DFT results

Formula; Symmetry; Theory; Remark; Heat of formation [eV atom⁻¹]
CsLi2AsBr6; R-3, rhombohedral; r2SCAN; -; -1.41
Ag3VS3Se; R3m; PBEsol; -; -0.37
ZrPd2Ag; I4/mmm, tetragonal; AM05; -; -0.58
Ge3S2Se; Cmcm; LDA; doubtful: it includes the strain energy of another functional's geometry; -0.27
I3F; Cmc21, orthorhombic; SCAN+rVV10; -; -0.73
Mg4Te5O3; R3, rhombohedral; LDA; -; -1.09
CdHg2Zn2Te5; Imm2, orthorhombic; mBEEF; doubtful: it includes the strain energy of another functional's geometry; -0.40
HfTaCoNi; Amm2; r2SCAN; -; -0.30
HfZr3Pt2N2; P3m1, trigonal; HSE06; doubtful: it includes the strain energy of another functional's geometry; -1.30
RaPdI6; R-3m, rhombohedral; PBEsol; -; -0.95
Li2CdF6; Fm-3m, cubic; HSE06; -; -1.48
TaW4; I4/mmm, tetragonal; HSE06; doubtful: it includes the strain energy of another functional's geometry; -0.09
T2-MgAl2C2; P-3m1; revTPSS; doubtful: it includes the strain energy of another functional's geometry; -0.19
Ag2RuBr6; R-3, rhombohedral; rVV10; -; -0.58
CaBiO2Cl; Cmcm, orthorhombic; r2SCAN; -; -2.21
RhCu2Al; P4mm, tetragonal; r2SCAN+rVV10; -; -0.40
AlGa3TiO8; Cm, monoclinic; HSE06; -; -2.47
LaPtAsO; P4/nmm, tetragonal; vdW-DF-C09; doubtful: it includes the strain energy of another functional's geometry; -1.93
GeSb2SeTe3; R3m, rhombohedral; r2SCAN+rVV10; -; -0.12
TiTaNi2Si2; Amm2; r2SCAN; -; -0.36
TiNb2Si2C5; P3m1; r2SCAN+D3(BJ)-ATM; -; -0.15
Ag2ZnHfTe4; I-42m; LDA; doubtful: it includes the strain energy of another functional's geometry; -0.21
W2TaVC2; Cm, monoclinic; PBEsol; -; -0.27
GaAlB2Sb4; Cm, monoclinic; SCAN; doubtful: it includes the strain energy of another functional's geometry; 0.22
BiInO3; Pmc21, orthorhombic; LAK; doubtful: it includes the strain energy of another functional's geometry; -1.60
YZrIn2; Fm-3m, cubic; WC; -; -0.33
WRu3Ge4; R3, rhombohedral; r2SCAN; -; -0.11
Ru2Al3; I4/mmm, tetragonal; HSE06; -; -0.90
Rb2KInBr4; P2/m, monoclinic; optB88-vdW; doubtful: it includes the strain energy of another functional's geometry; -1.78
K2PbSnBi2; P3m1; LDA; -; -0.30
Ta4Se3S5; P3m1; r2SCAN+rVV10; doubtful: it includes the strain energy of another functional's geometry; -1.11
SrCaBr2; R-3m; LDA; -; -1.72